Computed values

compound & symmetry & method & result \\
\hline
Sr2YNbO6 & P21/c & r2SCAN & per-axis u$_{rms}$ of O at T = 0 K 6.0 pm; per-axis u$_{rms}$ of O at T = 300 K 9.2 pm; per-axis u$_{rms}$ of Sr at T = 0 K 4.2 pm; per-axis u$_{rms}$ of Sr at T = 300 K 8.8 pm; per-axis u$_{rms}$ of Y at T = 0 K 3.4 pm; per-axis u$_{rms}$ of Y at T = 300 K 6.3 pm \\
1T-zirconium disulphide & - & r2SCAN & per-axis u$_{rms}$ of S at T = 0 K 5.0 pm; per-axis u$_{rms}$ of S at T = 300 K 9.5 pm; per-axis u$_{rms}$ of Zr at T = 0 K 4.2 pm; per-axis u$_{rms}$ of Zr at T = 300 K 10.2 pm \\
tetragonal zircon BiVO4 & I41/amd & r2SCAN & per-axis u$_{rms}$ of O at T = 0 K 6.6 pm; per-axis u$_{rms}$ of O at T = 300 K 11.3 pm; per-axis u$_{rms}$ of V at T = 0 K 3.8 pm; per-axis u$_{rms}$ of V at T = 300 K 7.4 pm; per-axis u$_{rms}$ of Bi at T = 0 K 3.4 pm; per-axis u$_{rms}$ of Bi at T = 300 K 9.0 pm \\
In2Si2O7 & C2/m & r2SCAN & per-axis u$_{rms}$ of O at T = 0 K 5.6 pm; per-axis u$_{rms}$ of O at T = 300 K 8.6 pm; per-axis u$_{rms}$ of Si at T = 0 K 3.9 pm; per-axis u$_{rms}$ of Si at T = 300 K 6.1 pm; per-axis u$_{rms}$ of In at T = 0 K 3.3 pm; per-axis u$_{rms}$ of In at T = 300 K 6.5 pm \\
ordered Ga$_{0.5}$Al$_{0.5}$N & Pmc2$_1$, No. 26 & r2SCAN & per-axis u$_{rms}$ of N at T = 0 K 4.8 pm; per-axis u$_{rms}$ of N at T = 300 K 5.9 pm; per-axis u$_{rms}$ of Al at T = 0 K 4.2 pm; per-axis u$_{rms}$ of Al at T = 300 K 5.6 pm; per-axis u$_{rms}$ of Ga at T = 0 K 3.5 pm; per-axis u$_{rms}$ of Ga at T = 300 K 5.6 pm \\
tetraboron carbide & Cm, No. 8 & r2SCAN & per-axis u$_{rms}$ of B at T = 0 K 5.0 pm; per-axis u$_{rms}$ of B at T = 300 K 5.6 pm; per-axis u$_{rms}$ of C at T = 0 K 4.6 pm; per-axis u$_{rms}$ of C at T = 300 K 5.3 pm \\
Cu2CdSiTe2Se2 & Fmm2 & r2SCAN & per-axis u$_{rms}$ of Cd at T = 0 K 4.7 pm; per-axis u$_{rms}$ of Cd at T = 300 K 13.6 pm; per-axis u$_{rms}$ of Te at T = 0 K 3.9 pm; per-axis u$_{rms}$ of Te at T = 300 K 10.6 pm \\
HgMgSeS & R3m, No. 160 & r2SCAN & per-axis u$_{rms}$ of Hg at T = 0 K 5.0 pm; per-axis u$_{rms}$ of Hg at T = 300 K 20.3 pm \\